Simulation summary

crystal & case & functional & remark & result \\
\hline
solid Ta(C5H15N2Si)2(NHtBu)(NtBu) (C5H15N2Si has SMILES CN(C)[N-][Si](C)(C)C) & molecular crystal, P21/c, Z = 4 per primitive cell, hypothetical packing taken from the Nb analogue, ordered model of a disordered structure & rev-vdW-DF2 & this method missed its lab check on differences between like compounds; this functional's sublimation energies depend on the pseudopotentials & static sublimation energy without vibrational contributions 133.9 kJ/mol; approximate solid-to-gas enthalpy change at 298 K (static energy change − 2RT) 128.9 kJ/mol; cohesive energy of the crystal relative to unrelaxed molecules 140.5 kJ/mol; negative of the monomer deformation energy in the crystal (−E$_{def}$) -6.6 kJ/mol \\
solid C8H20O2Si (SMILES CC(C)(C)[Si](O)(O)C(C)(C)C) & molecular crystal in the C2/c structure, primitive cell of 8 formula units & rev-vdW-DF2 & this method missed its lab check on differences between like compounds; this functional's sublimation energies depend on the pseudopotentials & static sublimation energy without vibrational contributions 115.2 kJ/mol; approximate solid-to-gas enthalpy change at 298 K (static energy change − 2RT) 110.2 kJ/mol; cohesive energy of the crystal relative to unrelaxed molecules 131.3 kJ/mol; negative of the monomer deformation energy in the crystal (−E$_{def}$) -16.1 kJ/mol \\
solid Ru(C20H28) (C20H28 has SMILES CC(C)(C)C([c-]1cccc1)C([c-]1cccc1)C(C)(C)C) & molecular crystal, space group P21212, 2 formula units per primitive cell, an ordered model of a disordered crystal & rev-vdW-DF2 & this method missed its lab check on differences between like compounds; this functional's sublimation energies depend on the pseudopotentials & static sublimation energy without vibrational contributions 121.8 kJ/mol; Δ$_{sub}$H at 298 K 117.5 kJ/mol; cohesive energy of the crystal relative to unrelaxed molecules 125.8 kJ/mol; negative of the monomer deformation energy in the crystal (−E$_{def}$) -4.0 kJ/mol \\
solid Re(C9H18N)O3 (C9H18N has SMILES CC1(C)CCCC(C)(C)[N-]1) & molecular crystal, space group Pnma, 4 formula units per primitive cell & PBE0-D4//rev-vdW-DF2 & the same calculation in rev-vdW-DF2 missed its lab check on differences between like compounds & static sublimation energy without vibrational contributions 101.4 kJ/mol; Δ$_{sub}$H at 298 K 97.0 kJ/mol; D4 dispersion contribution to the static sublimation energy 100.0 kJ/mol \\
solid C10H16N2S4Te (SMILES S=C(S[Te]SC(=S)N1CCCC1)N1CCCC1) & molecular crystal, space group P21/c, 4 formula units per primitive cell & r2SCAN+rVV10//rev-vdW-DF2 & the same calculation in rev-vdW-DF2 missed its lab check on differences between like compounds & static sublimation energy without vibrational contributions 175.4 kJ/mol; approximate solid-to-gas enthalpy change at 298 K (static energy change − 2RT) 170.4 kJ/mol \\
solid Ru(C15H19)2 (C15H19 has SMILES CC(C)c1c[c-](C(C)C)c2ccccc12) & molecular crystal, space group P21/c, 4 formula units per primitive cell, hypothetical packing copied from the Fe analogue & PBE0-D4//rev-vdW-DF2 & the same calculation in rev-vdW-DF2 missed its lab check on differences between like compounds & static sublimation energy without vibrational contributions 124.3 kJ/mol; approximate solid-to-gas enthalpy change at 298 K (static energy change − 2RT) 119.3 kJ/mol; D4 dispersion contribution to the static sublimation energy 156.2 kJ/mol \\
sublimation 1/4 Mg4(OiPr)4(Me)4(s) → MgC4H10O(g) & molecular crystal in the P2/c structure, primitive cell of 2 formula units & r2SCAN-D4//rev-vdW-DF2 & the same calculation in rev-vdW-DF2 missed its lab check on differences between like compounds & static sublimation energy without vibrational contributions 242.4 kJ/mol; Δ$_{sub}$H at 298 K 237.1 kJ/mol \\
the sublimation 1/3 Al3(CH2SiMe3)6H3(s) → AlC8H23Si2(g) (CH2SiMe3 has SMILES C[Si](C)(C)[CH2-]) & molecular crystal, space group P21/c, 4 formula units per primitive cell, an ordered model of a disordered crystal & r2SCAN+rVV10//rev-vdW-DF2 & the same calculation in rev-vdW-DF2 missed its lab check on differences between like compounds & static sublimation energy without vibrational contributions 153.5 kJ/mol; approximate solid-to-gas enthalpy change at 298 K (static energy change − 2RT) 148.6 kJ/mol \\
the sublimation Er2(C2H12B2N)6(s) → Er2(C2H12B2N)6(g) (C2H12B2N has SMILES [BH3-][N+]([BH3-])(C)C) & molecular crystal, space group Pna21, 4 formula units per primitive cell, an ordered model of a disordered crystal & PBE0-D4//rev-vdW-DF2 & the same calculation in rev-vdW-DF2 missed its lab check on differences between like compounds & static sublimation energy without vibrational contributions 168.9 kJ/mol; approximate solid-to-gas enthalpy change at 298 K (static energy change − 2RT) 163.9 kJ/mol; D4 dispersion contribution to the static sublimation energy 173.9 kJ/mol \\
solid Rh(C12H15Si)(cod) (C12H15Si has SMILES C[Si](C)(C)[c-]1ccc2ccccc21) & molecular crystal, space group Pbca, 8 formula units per primitive cell, hypothetical packing copied from the Co analogue & rev-vdW-DF2 & this method missed its lab check on differences between like compounds; this functional's sublimation energies depend on the pseudopotentials & static sublimation energy without vibrational contributions 127.0 kJ/mol; approximate solid-to-gas enthalpy change at 298 K (static energy change − 2RT) 122.1 kJ/mol; cohesive energy of the crystal relative to unrelaxed molecules 128.3 kJ/mol; negative of the monomer deformation energy in the crystal (−E$_{def}$) -1.3 kJ/mol \\
solid Sc(C17H29)(C8H8) & molecular crystal, space group P21/c, 4 formula units per primitive cell, hypothetical packing copied from the Y analogue & r2SCAN-D4//rev-vdW-DF2 & the same calculation in rev-vdW-DF2 missed its lab check on differences between like compounds & static sublimation energy without vibrational contributions 114.1 kJ/mol; approximate solid-to-gas enthalpy change at 298 K (static energy change − 2RT) 109.1 kJ/mol; D4 dispersion contribution to the static sublimation energy 84.1 kJ/mol \\
solid AlBi(tBu)3(Et)3 & molecular crystal in the P21/c structure, primitive cell of 4 formula units & PBE0-D4//rev-vdW-DF2 & the same calculation in rev-vdW-DF2 missed its lab check on differences between like compounds & static sublimation energy without vibrational contributions 104.3 kJ/mol; approximate solid-to-gas enthalpy change at 298 K (static energy change − 2RT) 99.3 kJ/mol; D4 dispersion contribution to the static sublimation energy 119.3 kJ/mol \\
the sublimation Cr2(C11H19N2)4(s) → Cr2(C11H19N2)4(g) (C11H19N2 has SMILES CC(C)(C)c1cc(C(C)(C)C)[n-]n1) & molecular crystal, space group P2/c, 4 formula units per primitive cell & rev-vdW-DF2 & this method missed its lab check on differences between like compounds; the crystal's bond lengths may be wrong, to judge by measurements; this functional's sublimation energies depend on the pseudopotentials & static sublimation energy without vibrational contributions 189.9 kJ/mol; approximate solid-to-gas enthalpy change at 298 K (static energy change − 2RT) 184.9 kJ/mol; cohesive energy of the crystal relative to unrelaxed molecules 197.3 kJ/mol; negative of the monomer deformation energy in the crystal (−E$_{def}$) -7.5 kJ/mol \\
solid Sc(C5H4SiMe3)3 (C5H4SiMe3 has SMILES C[Si](C)(C)c1cc[cH-]c1) & molecular crystal, space group Pbca, 8 formula units per primitive cell, hypothetical packing copied from the Lu analogue & r2SCAN+rVV10//rev-vdW-DF2 & the same calculation in rev-vdW-DF2 missed its lab check on differences between like compounds & static sublimation energy without vibrational contributions 149.1 kJ/mol; approximate solid-to-gas enthalpy change at 298 K (static energy change − 2RT) 144.1 kJ/mol \\
solid Mo(iPr-amd)(C5Me5)(C3H9NSi) (C3H9NSi has SMILES C[Si](C)(C)[N-2]) & molecular crystal, space group P21/c, 8 formula units per primitive cell & PBE0-D4//rev-vdW-DF2 & the same calculation in rev-vdW-DF2 missed its lab check on differences between like compounds & static sublimation energy without vibrational contributions 115.2 kJ/mol; approximate solid-to-gas enthalpy change at 298 K (static energy change − 2RT) 110.2 kJ/mol; D4 dispersion contribution to the static sublimation energy 133.3 kJ/mol \\
solid La(C9H19N2)(C5Me5)2 (C9H19N2 has SMILES CCC(=NC(C)C)[N-]C(C)C) & molecular crystal, space group P21/c, 4 formula units per primitive cell, hypothetical packing copied from the Y analogue & r2SCAN-D4//rev-vdW-DF2 & the same calculation in rev-vdW-DF2 missed its lab check on differences between like compounds & static sublimation energy without vibrational contributions 130.8 kJ/mol; approximate solid-to-gas enthalpy change at 298 K (static energy change − 2RT) 125.8 kJ/mol; D4 dispersion contribution to the static sublimation energy 93.9 kJ/mol \\